Calculated properties

Q: What does DD-RSH-CAM give for B on P's site in InAl3P4 (P-43m) (an ordered alloy)?
A: The distance from the B atom to its nearest neighbour, Al (charge -1) is 2.12 Å, the displacement of the B atom from the lattice site (charge -1) is 0.10 Å, the distance from the B atom to its nearest neighbour, Al (charge -2) is 2.08 Å and the displacement of the B atom from the lattice site (charge -2) is 0.03 Å.